Simulation summary

Within SOGGA, Ta_Nb (next to 12 Al) in orthorhombic Al₁₀Nb₃Ti₃ in Cmmm (1 in 6) is found to have a density of states within about 0.4 eV of the Fermi level of 0.555 states/eV per atom.
Within GGA-PBEsol, neutral Geᵢ in tetragonal Ru₂ScGe₂ in I4/mmm (25-atom cell) is found to have a density of states within about 0.4 eV of the Fermi level of 0.519 states/eV per atom.
Within r²SCAN, neutral V_Ag in trigonal Al₂Cu₃Ag in P3m1 (54-atom cell) is found to have a density of states within about 0.4 eV of the Fermi level of 0.286 states/eV per atom.
Within BEEF-vdW, Ga substituting for Al in Pd3Al in P4/mbm (1 in 8) is found to have a density of states within about 0.4 eV of the Fermi level of 0.575 states/eV per atom.
Within rMS-RPBEl, neutral V_Li (site 2 of 2) in monoclinic IrMgLi₂O₄ in P2/m (32-atom cell) is found to have a density of states within about 0.4 eV of the Fermi level of 0.339 states/eV per atom, a spin polarisation near the Fermi level of -56.60 %, a net spin moment of the cell of 4.792 μB and a largest spin moment on one atom of 0.712 μB.
Within r²SCAN, Se substituting for S in rock-salt ScS in Fm-3m (3.7% Se) is found to have a density of states within about 0.4 eV of the Fermi level of 0.526 states/eV per atom.
Within r²SCAN, neutral V_Nb (site 1 of 5) in tetragonal RhMoNb₁₄ in P4/mmm (32-atom cell) is found to have a density of states within about 0.4 eV of the Fermi level of 1.081 states/eV per atom.
Neutral Nb_V in orthorhombic VNbTa₂N₄ in Pmm2 (32-atom cell) was studied in DFT-LDA, where its density of states within about 0.4 eV of the Fermi level equals 0.153 states/eV per atom.
orthorhombic Al₄CrHf in Pmma was studied in HSE, where its density of states within about 0.4 eV of the Fermi level equals 0.382 states/eV per atom, its spin polarisation near the Fermi level equals -17.12 % and its largest spin moment on one atom equals 2.796 μB.
Within HSE, Si_C (site 2 of 2) in monoclinic NbZr₅C₆ in C2/m (1 in 18) is found to have a density of states within about 0.4 eV of the Fermi level of 0.168 states/eV per atom.
Pb_In in cubic Ga₂In in Fd3̄m (1 in 8) was studied in r2SCAN+rVV10 (remark: doubtful), where its density of states within about 0.4 eV of the Fermi level equals 0.454 states/eV per atom.
Within OFR2, In_Ta in D022 Al₃Ta in I4/mmm (1 in 9) is found to have a density of states within about 0.4 eV of the Fermi level of 0.263 states/eV per atom.
Neutral V_Ca in tetragonal SnGa₆AgCa₂ in P4̄m2 (30-atom cell) was studied in GGA-PBEsol, where its density of states within about 0.4 eV of the Fermi level equals 0.279 states/eV per atom.
Within GGA-PBEsol, monoclinic Ta₃Hf₄C₇ in C2/m is found to have a density of states within about 0.4 eV of the Fermi level of 0.244 states/eV per atom.
Within HSE, neutral V_Ge (8-fold site) in tetragonal Zn₄CaGe₃ in P4/mmm (32-atom cell) (remark: doubtful) is found to have a density of states within about 0.4 eV of the Fermi level of 0.205 states/eV per atom.
Within r²SCAN, neutral Nᵢ in cubic Laves phase Al₂La (24-atom cell) is found to have a density of states within about 0.4 eV of the Fermi level of 0.517 states/eV per atom.
Al_Mg (next to 3 Ir and 5 Rh) in rhombohedral Rh₃IrMg₄ in R3̄m (1 in 16) was studied in DFT-LDA, where its density of states within about 0.4 eV of the Fermi level equals 0.776 states/eV per atom.
Within optPBE-vdW, orthorhombic SnNiFeO₄ in Imma is found to have a density of states within about 0.4 eV of the Fermi level of 0.512 states/eV per atom, a spin polarisation near the Fermi level of -44.10 % and a largest spin moment on one atom of 3.403 μB.
rhombohedral Ni₂PdSi₄ in R3̄m was studied in rMS-RPBEl (remark: doubtful), where its density of states within about 0.4 eV of the Fermi level equals 0.253 states/eV per atom.
Within HSE, Fe_Ir in hexagonal In₉Ir₂Ba in P6/mmm (1 in 4) is found to have a density of states within about 0.4 eV of the Fermi level of 0.194 states/eV per atom.
Ca_Sn in L12 SnNi₃ (1 in 8) was studied in r2SCAN+SOC, where its density of states within about 0.4 eV of the Fermi level equals 0.864 states/eV per atom.
Within DFT-LDA, Sc_Nb in tetragonal NbYSi in P4/nmm (1 in 8) is found to have a density of states within about 0.4 eV of the Fermi level of 0.834 states/eV per atom.
Within GGA-PBEsol, tetragonal In₂Zr₉Sc in P4/mmm is found to have a density of states within about 0.4 eV of the Fermi level of 1.096 states/eV per atom.
Neutral V_Nb (site 3 of 5) in tetragonal SnZnNb₁₄ in P4/mmm (32-atom cell) was studied in r²SCAN, where its density of states within about 0.4 eV of the Fermi level equals 0.899 states/eV per atom.
tetragonal HfGe₂BiO₈ in I4̄m2 was studied in HSE, where its density of states within about 0.4 eV of the Fermi level equals 0.126 states/eV per atom.
Within optPBE-vdW, V substituting for Al in Ti5Al2C3 in R-3m (1 in 8) is found to have a density of states within about 0.4 eV of the Fermi level of 0.468 states/eV per atom, a spin polarisation near the Fermi level of 4.22 %, a net spin moment of the cell of 2.182 μB and a largest spin moment on one atom of 1.462 μB.
Within optB88-vdW, neutral Nᵢ in orthorhombic Pd₁₂Sr in Immm (26-atom cell) is found to have a density of states within about 0.4 eV of the Fermi level of 1.279 states/eV per atom.
orthorhombic Al₁₂RhRu in Amm2 was studied in r2SCAN+SOC, where its density of states within about 0.4 eV of the Fermi level equals 0.293 states/eV per atom.
orthorhombic TiBr₂I in Cmcm was studied in r2SCAN+D3(BJ) (remark: doubtful: the cell's symmetry or starting geometry may have kept it from a lower structure), where its density of states within about 0.4 eV of the Fermi level equals 0.657 states/eV per atom, its spin polarisation near the Fermi level equals 27.56 % and its largest spin moment on one atom equals 0.145 μB.
Hf_W (site 2 of 7) in tetragonal W₁₁NbTa₄ in P4̄m2 (9.09% Hf) was studied in optPBE-vdW, where its density of states within about 0.4 eV of the Fermi level equals 0.639 states/eV per atom.
tetragonal ordered W₀.₇₅Mo₀.₂₅ in P4/mmm was studied in HSE, where its density of states within about 0.4 eV of the Fermi level equals 0.347 states/eV per atom.
orthorhombic Pt₂La₃Ca in Pmc2₁ was studied in r²SCAN, where its density of states within about 0.4 eV of the Fermi level equals 0.926 states/eV per atom, its shear modulus (Hill average) equals 15.57 GPa, its Young's modulus (Hill average) equals 42.39 GPa, its Poisson's ratio (Hill average) equals 0.361, its longitudinal speed of sound in a polycrystal equals 2.956 km/s and its transverse speed of sound in a polycrystal equals 1.378 km/s.